Computed values

crystal, system, functional, remark, log₁₀ of the surface reaction rate constant k (s⁻¹) from the adsorbed state at 25 °C, log₁₀ of the surface reaction rate constant k (s⁻¹) from the adsorbed state at 250 °C, log₁₀ of the surface reaction rate constant k (s⁻¹) from the adsorbed state at 600 °C
single-silanol-terminated (101) surface of α-cristobalite SiO2 with a hydroxyl density of 4.9 nm⁻², "etch step (*NH)2(*O)SiF + HF(g) + H2O(g) → (*NH)2SiF2 + *OH + H2O(g) (HF breaking the Si-O back bond, with H2O as the proton's relay; NH in place of two of the site's O neighbours), 1.63 nm² surface cell", transition-state theory on RPBE//r2SCAN+rVV10, r2SCAN+rVV10 missed its lab check on barriers; a lower path may exist, -28.4, -11.5, -2.6